Within SevenNet-l3i5 (machine-learned potential), Al1 Cu1 Ta2 [No. 139] is found to have a volume of 15.8 A^3/atom.